Calculated properties

When a defect pair of a Cu interstitial defect and substitutional La on the Hf site in monoclinic HfO$_2$ (P2$_1$/c) (in its lowest form at each charge) is calculated with r²SCAN (remark: not checked against measurements), the algebraically smallest eigenvalue of P$_{ij}$, the elastic dipole tensor, in the 0 charge state (positive if the crystal expands) is 16.0 eV, the P$_2$ (q = 0), elastic dipole tensor eigenvalue with P$_1$ ≤ P$_2$ ≤ P$_3$ (positive for expansion) is 22.8 eV and the highest principal component of the elastic dipole tensor, P$_{max}$ (charge state 0, positive for expansion of the host) is 34.1 eV.
We ran rev-vdW-DF2 on the reaction (Cp)* → cyclo[CCHCHCHCH]* + H* on Co/Si-terminated CoSi(100) precovered with 15.4 Si per nm² (1.17 nm² cell) (remark: not checked against measurements; the surface itself rearranges; the layer rearranges into a higher form than its reference, and a lower one may exist) and found that its reaction energy for separately adsorbed reactants and products is 0.18 eV.
We ran ωB97M-V/C-PCM//B3LYP-D4 with no outer waters and a literature proton hydration energy on the formation of [Ce(C$_2$H$_4$O$_7$P$_2$)(H$_2$O)$_4$]⁻ from [Ce(C$_2$H$_5$O$_7$P$_2$)(H$_2$O)$_6$] in aqueous solution with release of 2 H$_2$O and one H⁺ (ligand, in any protonation state: 1-hydroxyethane-1,1-diphosphonate) (remark: the same calculation in ωB97M-V/SMD missed its lab check) and found that its negative base-10 logarithm of the acid dissociation constant at 25 °C is 14.9.
We ran r2SCAN ΔSCF on r2SCAN+rVV10 geometries on a surface O atom (bonded to Zn, and to C of the adsorbate; accepting an H bond from O; 0.7 Å above the adsorbate-free surface's top heavy atom) beside intact adsorbed Mo(CO)6 on (0001)-oriented wurtzite-phase ZnO, surface-hydroxylated to 5.6 bridging OH groups/nm² (coverage 0.92 per nm²) (remark: its lab check passed, but had no case like this; the slab has an unscreened polarization field; the slab's own field lowers the top's lines by roughly 0.2 eV against the substrate's; a bond of the surface opens) and found that its BE(O 1s) relative to E$_{vac}$ of the surface prior to adsorption (single-line experimental calibration) is 534.29 eV, its XPS chemical shift of O 1s from the substrate component is 1.02 eV and its O 1s initial-state shift vs. the substrate line is 0.42 eV.
We ran PBEsol ΔSCF on r2SCAN+rVV10 geometries on an O atom (bonded to C; one of 3 alike) of intact adsorbed Co(CO)3(NO) on clean Cu(111) surface (coverage 1.14 per nm²) (remark: its lab check passed, but had no case like this) and found that its E$_B$(O 1s) (E$_F$ = 0, calibrated to one experimental line) is 532.39 eV.
We ran harmonic transition-state theory on r2SCAN+rVV10//rev-vdW-DF2 on the reaction SiH2I2* → SiH2I* + I* on Si/Ti-terminated Ti5Si3(0001) (remark: the same calculation in rev-vdW-DF2 missed its lab check on barriers; run without spin, with rev-vdW-DF2's change with spin added; the program warned about an electronic state; it probably has a faster way to split) and found that its log10 of the reverse rate constant in s⁻¹ at 300 °C, per site at unit coverages is -6.9 and its base-10 logarithm of the reactive sticking coefficient at 300 °C is 0.0.
When the aqueous cleavage of the Hf-O bond of Hf(OH)3-OHf(OH)3 (a cluster model of HfO2) by oxalic acid (3 further explicit waters, etchant at 1 mol/L, a path on which the metal first binds the new group) is calculated with ωB97M-V/C-PCM//B3LYP-D4 (remark: this method missed its lab check; the metal has fewer neighbors than in many solids, so may react far more easily than its film; the metal may hold too few waters; ωB97M-V's barriers on metals are below measured ones; forms with a further bridge, which can be much lower, were left out), the ΔG‡(25 °C, largest rise from reactants or any earlier minimum, incl. off-path) is 54.5 kJ/mol and the log10(k$_{Eyring}$/s⁻¹) per bond at 25 °C with 1 mol/L etchant is 3.2.
When O$_2$ on α-cristobalite SiO$_2$ (101) with 4.9 Si-H groups per square nanometre (coverage 0.61 per nm², intact) is calculated with r2SCAN+rVV10 (remark: at best metastable, as a reacted form is lower in r2SCAN+rVV10), the net Bader charge of the adsorbate is -0.01 e, the E$_{vac}$(after adsorption) − E$_{vac}$(before adsorption) is -0.01 eV and the adsorbate spin magnetic moment from Hirshfeld partitioning (absolute value) is 1.98 μB.
When amorphous tin zinc oxide (Sn:Zn = 1:1 in atomic ratio) with interstitial hydrogen (mean over sites) is calculated with DD-PBE0 + transition-state theory with r2SCAN prefactors (remark: a learned potential made the glass; not checked against measurements; in r2SCAN it would probably ionise first at some sites), the log10 of the hop rate (s⁻¹) for the lowest-barrier H jump between metal atoms, charge state -1, 100 °C is 0.2, the log10 of the hop rate (s⁻¹) for the lowest-barrier H jump between metal atoms, charge state -1, 250 °C is 3.9 and the log10 of the hop rate (s⁻¹) for the lowest-barrier H jump between metal atoms, charge state -1, 400 °C is 5.9.
We ran r2SCAN ΔSCF on r2SCAN+rVV10 geometries on a surface O atom (bonded to Al, and to Si of the adsorbate; level with the adsorbate-free surface's top heavy atom) beside intact adsorbed SiH2Cl2 on (0001) face of AlN with three quarters of its outermost aluminum atoms bound to OH and the remainder to H$_2$O (coverage 1.00 per nm²) (remark: its lab check passed, but had no case like this; the slab has an unscreened polarization field; the surface is metastable, as it has a lower form; the slab's own field lowers the top's lines by roughly 0.55 eV against the substrate's; at best metastable, as a reacted form is lower; a bond of the surface opens) and found that its BE(O 1s) relative to E$_{vac}$ of the surface prior to adsorption (single-line experimental calibration) is 535.52 eV.
We ran HSE06 on r2SCAN geometries on an O atom (bonded to 2 In and 2 Ga; to 1 In and 2 Ga without the defect; 3.99 Å from the defect) at an O vacancy (charge +2; the missing O was bonded to 2 In, 1 Ga and 1 Zn; nearest metals In at 2.0 Å, Zn at 2.0 Å, In at 2.4 Å, Ga at 2.6 Å and Ga at 3.6 Å) in amorphous In-Ga-Zn-O (In:Ga:Zn = 2:3:1) (remark: such values missed their lab check; a learned potential made the glass) and found that its ¹⁷O C_Q is 3.31 MHz.
We ran r²SCAN on a defect pair of a vacant O site and substitutional F on the O site in α-quartz GeO$_2$ (P3$_1$21) (charge -1) (remark: such values missed their lab check) and found that its average change in germanium 2p binding energy from its perfect-crystal value for 2 atoms 2.1 Å from the defect center (initial-state approximation) is -0.59 eV, its average change in oxygen 1s binding energy from its perfect-crystal value for 2 atoms 2.6 Å from the defect center (initial-state approximation) is -0.89 eV, its average change in oxygen 1s binding energy from its perfect-crystal value for 2 atoms 2.8 Å from the defect center (initial-state approximation) is -0.72 eV, its average change in germanium 2p binding energy from its perfect-crystal value for 2 atoms 2.8 Å from the defect center (initial-state approximation) is -0.70 eV, its average change in oxygen 1s binding energy from its perfect-crystal value for 2 atoms 3.1 Å from the defect center (initial-state approximation) is -0.77 eV and its average change in oxygen 1s binding energy from its perfect-crystal value for 2 atoms 3.9 Å from the defect center (initial-state approximation) is -1.10 eV.